First-principles data

Calculations on YRh2Bi2 (Pmmn, No. 59) with DFT (r2SCAN) yield a cell volume per atom of 22.5 Å³ per atom.
Calculations on Ag5BiSe4 (C2/m) with DFT (r2SCAN) yield a cell volume per atom of 23.0 Å³ per atom.
With DFT (r2SCAN), we obtain for FeRu6Al5 (Cmmm, No. 65) a cell volume per atom of 13.2 Å³ per atom.
Calculations on Tl2PmP2S7 (C2/m, No. 12) with r²SCAN+rVV10 yield a cell volume per atom of 24.9 Å³ per atom.
Calculations on Ag3Br3Cl2 (Cm, No. 8) with r²SCAN+rVV10 yield a cell volume per atom of 26.6 Å³ per atom.
Calculations on NaPbI3 (R3c, No. 161) with r²SCAN+rVV10 yield a cell volume per atom of 40.1 Å³ per atom.
Calculations on Hf2AsP (P63/mmc) with DFT (r2SCAN) yield a cell volume per atom of 18.7 Å³ per atom.
With DFT (r2SCAN), we obtain for Rh5Zn4Ga (P4/mmm, No. 123) a cell volume per atom of 13.3 Å³ per atom.
Calculations on Ba2Au3GaGe4 (P-4m2, No. 115) with DFT (r2SCAN) yield a cell volume per atom of 22.7 Å³ per atom.
With r²SCAN+rVV10, we obtain for PbAuCl3 (P2_1/c, No. 14) a cell volume per atom of 25.4 Å³ per atom.
Calculations on K3Nd3US8 (R-3m, No. 166) with r²SCAN+rVV10 yield a cell volume per atom of 29.0 Å³ per atom.
Calculations on Hf4GaSnC2 (P-6m2, No. 187) with DFT (r2SCAN) yield a cell volume per atom of 16.8 Å³ per atom.